DFT results

- freestanding (-101)-oriented monoclinic ZrO2 (P21/c) thin film with a thickness of 8 cation layers, 3 O per face in a 35 Å² surface unit cell, each replaced with 2 F: r²SCAN+rVV10 (remark: not checked against measurements) tensile (+) or compressive (−) surface stress along the cell's 5.23 Å axis -1.13 N/m, τ_⊥ (surface stress normal to the 5.23 Å cell edge, tension positive) -1.02 N/m, absolute in-plane shear surface stress parallel to the 5.23 Å cell edge 0.01 N/m